With r2SCAN meta-GGA, we obtain for GaAlN2 (gallium aluminum nitride) in R3m a lowest Γ-point phonon frequency excluding acoustic modes (imaginary reported as negative) of 117.8 cm⁻¹.
Calculations on wurtzite ZnS in P63mc (+6.75% shear strain between [0001] and [11-20]) with DFT (PBEsol) yield a lowest Γ-point phonon frequency excluding acoustic modes (imaginary reported as negative) of 68.84 cm⁻¹, a lattice thermal conductivity at 300 K, averaged over x, y and z of 35.81 W/m-K, a κL (⊥ c, 300 K) of 35.94 W/m-K, a κL along the c axis at 300 K of 35.53 W/m-K and a κl,avg (300 K, no isotope scattering) of 39.96 W/m-K. In the lab, unstrained ZnS (cubic, F-43m) shows a thermal conductivity of 0.27 W/(cm K), or 27 W/(m K) (300 K). In the lab, unstrained ZnS (phase not stated) shows a thermal conductivity of 26.5 W/(m K) (273 K). In the lab, unstrained ZnS (wurtzite, P63mc) shows a thermal conductivity of 27 W/(m K) (in the basal plane).
With HSE06 hybrid DFT, we obtain for VTaGe4 (vanadium tantalum germanide) in C2/m (at a pressure of 5 GPa) a lowest Γ-point phonon frequency excluding acoustic modes (imaginary reported as negative) of 141.8 cm⁻¹.
Calculations on ZrTiS6 in Pm with rVV10 yield a lowest Γ-point phonon frequency excluding acoustic modes (imaginary reported as negative) of 41.67 cm⁻¹.
Calculations on strontium nitride hydride (Sr2NH) in P-3m1 with HSE06 hybrid DFT yield a lowest Γ-point phonon frequency excluding acoustic modes (imaginary reported as negative) of 110.7 cm⁻¹.
Calculations on TiZn2Si (titanium zinc silicide) in P4/mmm with MACE-MPA-0 (machine-learned potential) yield a lowest Γ-point phonon frequency excluding acoustic modes (imaginary reported as negative) of 136.1 cm⁻¹.
With DFT (PBEsol), we obtain for zincblende magnesium selenide ((001) plane strained biaxially by -1.2%) a lowest Γ-point phonon frequency excluding acoustic modes (imaginary reported as negative) of 272.3 cm⁻¹, a lattice thermal conductivity at 300 K, averaged over x, y and z of 17.62 W/m-K, a κL (⊥ c, 300 K) of 17.48 W/m-K, a κL along the c axis at 300 K of 17.89 W/m-K and a κl,avg (300 K, no isotope scattering) of 18.81 W/m-K.
With DFT (PBEsol), we obtain for Cd2SiS4 in I-42m (uniaxial strain ε = +2% along [100]) a lowest Γ-point phonon frequency excluding acoustic modes (imaginary reported as negative) of 62.77 cm⁻¹, an average ε∞ of 5.496 and a directionally averaged long-wavelength refractive index of 2.344.